Simulation summary

A random distribution of F on the C sublattice of TaC (No. 225) (concentration 6% on the carbon sublattice, 2.9 per 100 sites overall) was studied in PBEsol, where its minimum F–F nearest-neighbor distance equals 2.45 Å, its shortest F–C distance equals 2.77 Å, its shortest F–Ta distance equals 2.13 Å, its minimum C–C nearest-neighbor distance equals 3.03 Å, its shortest C–Ta distance equals 2.02 Å and its minimum Ta–Ta nearest-neighbor distance equals 2.86 Å.